Simulation summary

With PET-OMAD-S (machine-learned potential), we obtain for orthorhombic Ge3SSe3Sn3Te2 (Amm2) (remark: doubtful: the cell and its end members may not have kept one structure) a mixing energy relative to SnGeSeTe and SnGeSeS in the Amm2 structure of 13.63 meV atom⁻¹.